First-principles data

Within r2SCAN+rVV10, Ba2Sr3CaS6 in C2/m is found to have a shear modulus of elasticity of 32.4 GPa, a Young's modulus E of 80.5 GPa, a Poisson ratio (ν) of 0.24, a D_calc of 3.76 g/cc, a bulk modulus B of 52.0 GPa and an elastic anisotropy index Aᵁ of 0.65.

Within r2SCAN, Ca2Au3GaGe4 in P-4m2 is found to have a DOS at E_F with SOC of 0.22 per eV per atom.

MnPd6Cu2 in C2/m was studied in r2SCAN, where its average atomic basin volume of manganese from Bader analysis equals 10.5 Å3, its average atomic basin volume of palladium from Bader analysis equals 16.0 Å3 and its average atomic basin volume of copper from Bader analysis equals 11.5 Å3.

Within r2SCAN, Mn2RhPd in Cmmm is found to have a 3d orbital population per Mn atom (occupied states) of 5.5, an occupied Mn 3d band center relative to the Fermi level of -3.04 eV, a 4d orbital population per Rh atom (occupied states) of 8.5, an occupied Rh 4d band center relative to the Fermi level of -2.24 eV, a 4d orbital population per Pd atom (occupied states) of 9.4 and an occupied Pd 4d band center relative to the Fermi level of -3.20 eV.

Within r2SCAN, SrY4Mg5 in P4/mmm is found to have a ΔE_f of -0.09 eV per atom.

Sr2NiCuN in P4/mmm was studied in r2SCAN, where its resistivity × MFP, worst axis equals 30.5 ×10⁻¹⁶ Ω m² and its charge-current spin polarization P_j equals -25 %.

Within r2SCAN, Rb2LaGdO4 in P-3m1 is found to have a volume per atom of 18.7 Å3/atom.

Within r2SCAN, VMoB in Pnma is found to have an average imaginary part of the interband relative permittivity (800–2500 nm) of 45.